Calculated properties

At the rev-vdW-DF2 level, adsorbed SiC on Al/Co-terminated CoAl(110) shows a minimum bond length from adsorbed-species carbon to surface cobalt of 1.80 angstrom, a minimum bond length from adsorbed-species carbon to surface aluminum of 2.13 angstrom, a minimum bond length from adsorbed-species silicon to surface cobalt of 2.44 angstrom, a minimum bond length from adsorbed-species silicon to surface aluminum of 2.71 angstrom and a d(C–Si) in the adsorbate of 1.83 angstrom.

At the rev-vdW-DF2 level, adsorbed CO on Co/Si-terminated CoSi(100) shows a minimum bond length from adsorbed-species carbon to surface cobalt of 1.75 angstrom and a d(C–O) in the adsorbate of 1.16 angstrom.